Compound	Space group	Case	Functional	Result
ordered Sn₀.₀₆₂₅Ge₀.₀₆₂₅Si₀.₈₇₅	P-42m	-	GGA-PBE	lattice parameter a 5.555 Å; c-axis lattice parameter 11.11 Å; mass density 2.832 g/cm³; mean distance to the closest neighbouring atom 2.392 Å; d_min(Si–first shell) 2.372 Å; distance from silicon to the furthest atom in its first coordination sphere 2.549 Å
Ni₂InBi	Pmm2	4 GPa	GGA-PBEsol	lattice parameter a 3.546 Å; lattice parameter b 3.547 Å; c-axis lattice parameter 5.318 Å; mass density 10.95 g/cm³; mean distance to the closest neighbouring atom 2.519 Å